formula & symmetry & functional & remark & result \\
\hline
Ir2 La3 Sn4 & C2/m & DFT-r2SCAN & - & field gradient Vzz (Ir) 12.5 ×10²¹ V/m²; field gradient's asymmetry (Ir) 0.64; quadrupole coupling size (Ir) 247 MHz; highest NQR line (Ir) 132 MHz \\
Ag1 In4 Mn1 S8 & R3m & DFT-r2SCAN & - & rms displacement along one axis at 0 K (Ag) 0.048 Å; rms displacement along one axis at 0 K (Mn) 0.048 Å; rms displacement along one axis at 0 K (In) 0.042 Å; rms displacement along one axis at 0 K (S) 0.053 Å \\
Gd2AuAl6Si4 & R-3m & DFT-r2SCAN & - & field gradient Vzz (Gd) 0.16 ×10²¹ V/m²; quadrupole coupling size (Gd) 4.87 MHz; highest NQR line (Gd) 2.44 MHz; field gradient Vzz (Au) 7.75 ×10²¹ V/m²; field gradient's asymmetry (Au) 0.00 \\
CsAuSeS2 & C2/c & r²SCAN+rVV10 & - & field gradient Vzz (Au) -55.0 ×10²¹ V/m²; field gradient's asymmetry (Au) 0.12 \\
Ni1 Se7 Ta2 & C2/m & r²SCAN + SOC & The undoped crystal's own electrons and holes change the coefficient by 10 μV/K or more up to 10²⁰ per cm³ at 300 K, up to 10²¹ at 600 K and up to 10²¹ at 900 K, and the second set's often at heavier doping and lower temperature too. Those values, of which some even have their sign reversed, hang on the overlap, and on giving electrons and holes the same relaxation time. r2SCAN can close a real gap. HSE06 gives these bands no gap & undoped Seebeck coefficient (600 K) 2 μV/K; undoped Seebeck coefficient (900 K) 6 μV/K \\
Co1 Ge4 Pt1 & R-3m & DFT-r2SCAN & - & field gradient Vzz (Pt) 5.94 ×10²¹ V/m²; field gradient's asymmetry (Pt) 0.00 \\
CrPdPt3 & C2/m & DFT-r2SCAN & - & field gradient's asymmetry (Pd) 0.29 \\
MgAl2TeSe3 & P1 & r²SCAN+rVV10 & - & rms displacement along one axis at 298 K (Mg) 0.124 Å; rms displacement along one axis at 298 K (Al) 0.108 Å; rms displacement along one axis at 298 K (Te) 0.110 Å; rms displacement along one axis at 298 K (Se) 0.110 Å \\